## Al3O3N glass, reaction Al-O + HCl → Al-Cl + H-O of one molecule with one Al-O bond, at one 1.95 Å bond picked for a low transition state, with the attacked Al bonded to 4 O and 1 N, and the leaving O to 3 Al at angles of 109° and 138° to the bond, in the product
r²SCAN+rVV10 results
remark: a learned potential made the glass; other bonds change too; the molecule falls apart with no barrier
partial charge of the attacked aluminum from Bader analysis: 2.48 e
Bader effective charge of the departing O atom: -1.54 e
atoms-in-molecules (AIM) net charge of the molecule's chlorine: -0.82 e
Bader effective charge of the H atom that undergoes transfer: 0.64 e